Simulation summary

amorphous InGaZnO4, O atom (bonded to 2 In and 2 Zn; 3.42 Å from the defect) at an O vacancy (charge 0; the missing O was bonded to 2 In and 1 Ga; nearest metals Ga at 1.7 Å, In at 1.9 Å, In at 2.7 Å, In at 3.5 Å and In at 3.6 Å); r²SCAN (remark: not checked against measurements; a learned potential made the glass; with the core hole its sign may differ); ΔEB(O 1s, initial state) with respect to the pristine-film O average: 0.50 eV; initial-state O 1s core-level binding energy shift relative to the same atom in the defect-free structure: 0.10 eV
amorphous In-Ga-Zn-O (In:Ga:Zn = 1:3:2), O atom (bonded to 1 In, 1 Ga and 1 Zn; 3.09 Å from the defect) at an O vacancy holding two H (charge +2; as one H on metal and a hydroxyl; the missing O was bonded to 2 In and 1 Ga; nearest metals Ga at 1.9 Å, In at 2.1 Å, In at 2.2 Å, Ga at 3.2 Å and Ga at 3.2 Å); r²SCAN (remark: not checked against measurements; a learned potential made the glass; without the cell's charged background, about 0.2 eV higher per unit of positive charge; with the core hole its sign may differ); ΔEB(O 1s, initial state) with respect to the pristine-film O average: -0.05 eV; initial-state O 1s core-level binding energy shift relative to the same atom in the defect-free structure: 0.32 eV